Computed values

| crystal | space group | method | result |
|---|---|---|---|
| PbThI6 | Amm2, orthorhombic | r2SCAN+rVV10 | theoretical density 6.49 g cm⁻³; decomposition energy ΔE_d (compound minus competing phases) 27 meV/atom; cohesive energy of the solid 3.39 eV per atom |
| ThIr3B2 | P6/mmm, hexagonal | r2SCAN+rVV10 | E_form -0.74 eV per atom |